Simulation summary

At the r2SCAN+rVV10 level, La4PtNi3 (space group No. 25) shows a computed band gap Eg of 0.0 eV.
According to GGA-PBEsol, a (110)-oriented Mg3Ir2Ag surface (space group No. 123) (6.7 Å thick film) has a computed band gap Eg of 0.0 eV.
According to HSE06+D3, Sb4STe5 (space group No. 8) has a computed band gap Eg of 0.4 eV.
According to HISS, a (010)-oriented Ga4AlAsSb4 surface (space group No. 8) (4.3 Å thick film) has a computed band gap Eg of 1.9 eV.
According to HSE06, half-Heusler LiZnAs has a computed band gap Eg of 1.5 eV. When LiZnAs (F-43m) is measured, the band gap is 1.51 eV.
At the HSE06 level, a (001)-oriented slab of Pd2Te (thickness of about 12 Å, with substitution of the outermost Pd by Ag) shows a computed band gap Eg of 0.0 eV.
According to GGA-PBEsol, a (101)-oriented La2Hf2O5Se2 surface (space group No. 139) (8.0 Å thick film) has a computed band gap Eg of 1.8 eV.
According to HSE06, a (100)-oriented HfGeTe surface (space group No. 129) (9.6 Å thick film) has a computed band gap Eg of 0.0 eV.
According to r2SCAN+D3(BJ), Y2STeSe (space group No. 8) has a computed band gap Eg of 1.9 eV.
At the r²SCAN level, a (001)-oriented KTcO3 surface (space group No. 11) (6.5 Å thick film) shows a computed band gap Eg of 1.3 eV.
According to WC, Ba3SrCa2 (space group No. 123) has a computed band gap Eg of 0.0 eV.
At the HSE12s level, a (11-20)-oriented Hf2InC surface (space group No. 160) (4.9 Å thick film) shows a computed band gap Eg of 0.0 eV. In experiments on bulk Hf2InC (211 MAX phase, P63/mmc), the band gap is 0 eV (a metal, no gap).
According to GGA-PBEsol, a (311)-oriented fluorite CaF2 surface (11.4 Å thick film) has a computed band gap Eg of 5.9 eV. Measurements on bulk CaF2 (Fm-3m) find a band gap of 12.0 eV (approximate value).
At the HSE06 level, a (110)-oriented Mg2Zr2Ti surface (space group No. 139) (4.3 Å thick film) shows a computed band gap Eg of 0.0 eV.
At the HISS level, the (11-20) surface of LiSnBr3 (space group R3c) (7.2 Å film) shows a computed band gap Eg of 4.0 eV.
According to rVV10, a two-dimensional structure of Nb2Sn3S7Se3 (space group No. 8) (layer count 1) has a computed band gap Eg of 0.3 eV.
At the HSE06 level, a (100)-oriented BaAg5Zn2 surface (space group No. 71) (10.4 Å thick film) shows a computed band gap Eg of 0.0 eV.
At the HSE06 level, a (100)-oriented CaPtGe surface (space group No. 44) (4.3 Å thick film) shows a computed band gap Eg of 0.0 eV.
At the HSE06 level, the (10-10) surface of NiRhF6 (space group R-3) (5.7 Å film) shows a computed band gap Eg of 2.2 eV.
According to HSE06, wolframite-type FeMoO4 (space group No. 13) (remark: doubtful) has a computed band gap Eg of 0.2 eV.
At the GGA-PBEsol level, MgSc3Au2 (space group No. 123) shows a computed band gap Eg of 0.0 eV.
According to HSE06, a (100)-oriented TaRh surface (space group No. 51) (20.4 Å thick film) has a computed band gap Eg of 0.0 eV. In the lab, bulk TaRh (phase not stated) shows a band gap of 0 eV (a metal, no gap).
According to HSE06, a (100)-oriented LaIrPtSi2 surface (space group No. 129) (8.4 Å thick film) has a computed band gap Eg of 0.0 eV.
At the vdW-DF-cx level, the (101) surface of CaCu4Zn4 (space group I4/m) (7.6 Å film) shows a computed band gap Eg of 0.0 eV.